Relaxed structures from a DFT study of an ordered monolayer of the silanetriol C10H7F17O3Si (O-H* + R-Si(OH)3 → O-Si(OH)2R* + H2O, R = 1H,1H,2H,2H-perfluorodecyl) on 4H-SiC(0001), with one OH on each top Si atom

They can include metastable forms, forms that only their symmetry keeps from distorting, and reference structures, such as a clean host or a free molecule. Many lattices were held, and may come from another functional. Learned potentials proposed many of the starting structures, and made any amorphous part.

A slab (30 C, 17 F, 15 H, 7 O and 21 Si atoms), relaxed in rev-vdW-DF2 with the first 15 atoms held:
90
Lattice="-5.3259 -6.1498 0 2.663 -4.6124 0 0 0 48" pbc="T T F"
H -2.663 -7.687 1
H 0 -6.149 1
H -2.663 -4.612 1
H 0 -3.075 1
H 0 0 1
C -2.663 -7.687 2.098
C 0 -6.15 2.098
C -2.663 -4.612 2.098
C 0 -3.075 2.098
C 0 0 2.098
Si -1.775 -9.225 2.729
Si -1.775 -6.15 2.729
Si 0.888 -4.612 2.729
Si -1.775 -3.075 2.729
Si 0.888 -1.538 2.729
C -1.777 -9.221 4.626
C -4.437 -7.686 4.625
C -1.777 -6.149 4.625
C 0.89 -4.614 4.624
C -1.775 -3.077 4.624
Si -2.664 -7.684 5.264
Si -0.001 -6.152 5.255
Si -5.323 -6.148 5.261
Si -2.666 -4.613 5.262
Si 0.002 -3.077 5.253
C -0.002 -6.153 7.14
C 0.003 -3.077 7.137
C -2.664 -7.682 7.162
C -5.322 -6.146 7.154
C -2.667 -4.613 7.157
Si -0.887 -7.685 7.799
Si -3.551 -6.147 7.812
Si -0.885 -4.614 7.779
Si 1.773 -3.072 7.791
Si -0.888 -1.542 7.77
C -0.887 -1.55 9.648
C -0.888 -7.691 9.707
C -3.552 -6.151 9.746
C -0.882 -4.62 9.663
C 1.775 -3.074 9.692
Si -2.659 -7.705 10.329
Si 0.013 -6.151 10.293
Si -2.636 -4.607 10.323
Si 2.64 -4.631 10.286
Si -0.001 -3.083 10.302
O 0.247 -6.086 11.934
O -2.609 -7.787 11.975
O 2.519 -4.74 11.953
O -2.404 -4.519 11.962
O 0.004 -3.128 11.961
H 1.677 -5.234 12.198
H -0.814 -3.583 12.284
H -0.361 -6.422 12.648
H -2.961 -4.949 12.667
H -4.495 -6.103 13.123
Si -2.764 -7.409 13.552
O -3.686 -6.051 13.74
H 1.913 -3.556 13.923
O -1.211 -6.986 13.969
H -0.234 -2.477 14.411
C -3.394 -8.83 14.584
H -1.03 -6.565 14.827
C 0.536 -2.514 15.198
H -2.646 -9.035 15.369
F 0.415 -4.902 15.445
F -2.061 -3.764 15.617
H 0.445 -1.596 15.801
C 0.245 -3.687 16.114
C -1.201 -3.711 16.684
F -1.697 -6.04 16.877
F 1.133 -3.696 17.17
F -1.416 -2.536 17.357
F -1.195 -8.819 17.59
C -1.566 -4.901 17.64
F -3.96 -6.795 18.117
C -2.902 -4.686 18.441
F -0.567 -5.099 18.539
C -3.455 -6.002 19.107
F -2.667 -3.757 19.41
F -2.894 -9.614 19.597
F -2.42 -6.655 19.714
F -0.372 -1.691 19.779
C -4.575 -5.751 20.179
C 0.103 -0.896 20.778
F 0.533 -4.672 21.125
F -4.036 -5.05 21.22
F -4.264 -7.728 21.473
C 1.572 -5.255 21.76
F -1.498 -1.84 22.242
F 1.946 -4.475 22.798

A slab (30 C, 17 F, 15 H, 7 O and 21 Si atoms), relaxed in rev-vdW-DF2 with the first 15 atoms held:
90
Lattice="-5.3259 -6.1498 0 2.663 -4.6124 0 0 0 48" pbc="T T F"
H -2.663 -7.687 1
H 0 -6.149 1
H -2.663 -4.612 1
H 0 -3.075 1
H 0 0 1
C -2.663 -7.687 2.098
C 0 -6.15 2.098
C -2.663 -4.612 2.098
C 0 -3.075 2.098
C 0 0 2.098
Si -1.775 -9.225 2.729
Si -1.775 -6.15 2.729
Si 0.888 -4.612 2.729
Si -1.775 -3.075 2.729
Si 0.888 -1.538 2.729
C -1.774 -9.228 4.624
C -1.773 -6.151 4.624
C 0.885 -4.61 4.626
C -1.775 -3.072 4.626
C 0.886 -1.539 4.625
Si -2.663 -7.691 5.252
Si 0.001 -6.147 5.263
Si -2.659 -4.613 5.255
Si 2.659 -4.615 5.258
Si -0.002 -3.074 5.265
C -2.665 -7.693 7.137
C -2.658 -4.613 7.144
C 2.657 -4.617 7.149
C 0.001 -6.145 7.16
C -0.003 -3.072 7.163
Si -0.89 -7.69 7.773
Si -3.551 -6.153 7.766
Si -0.888 -4.608 7.808
Si 1.775 -3.078 7.792
Si -0.889 -1.537 7.812
C -3.545 -6.157 9.645
C -3.546 -9.23 9.694
C -0.887 -7.696 9.658
C -0.883 -4.606 9.729
C -0.889 -1.537 9.736
Si -2.653 -7.685 10.269
Si -0.012 -6.172 10.315
Si -5.298 -6.146 10.304
Si -2.672 -4.621 10.284
Si 0.019 -3.071 10.36
O -2.548 -7.617 11.943
O -5.016 -6.126 11.948
O -2.764 -4.677 11.948
O -0.07 -6.289 11.979
O 0.14 -3.015 11.992
H -3.634 -5.067 12.236
H -3.38 -7.267 12.338
H -0.902 -6.732 12.287
H 2.234 -4.605 12.652
H -1.986 -4.086 13.301
H 0.705 -5.536 13.355
Si 0.111 -3.408 13.608
O 1.128 -4.728 13.758
O -1.418 -3.735 14.035
H -2.406 -8.175 14.337
H 0.481 -1.106 14.339
C 0.75 -2.09 14.747
C -3.106 -8.248 15.185
F -3.15 -5.867 15.43
F -0.591 -6.822 15.523
H 0.11 -2.202 15.64
H -2.853 -9.163 15.742
C -2.865 -7.055 16.097
C -1.405 -6.943 16.617
F -1.014 -4.604 16.865
F -3.716 -7.115 17.179
F -1.104 -8.119 17.257
F -1.431 -1.761 17.497
C -1.08 -5.757 17.593
F 1.269 -3.797 18.065
C 0.273 -5.94 18.371
F -2.074 -5.636 18.519
C 0.791 -4.617 19.048
F 0.091 -6.889 19.333
F 0.241 -0.991 19.522
F -2.242 -8.941 19.67
F -0.255 -3.999 19.669
C 1.927 -4.852 20.108
C -2.748 -9.699 20.683
F -3.206 -5.957 21.108
F 1.402 -5.544 21.163
F 1.612 -2.837 21.338
C -4.241 -5.322 21.696
F -1.15 -8.726 22.133
F -4.651 -6.044 22.763
